orthorhombic ordered NaBr0.5Cl0.5 (space group Cmmm) by WC (remark: doubtful: it includes the strain energy of another functional's geometry) → energy of mixing from NaBr and NaCl in the P42/mnm structure 1.271 meV/atom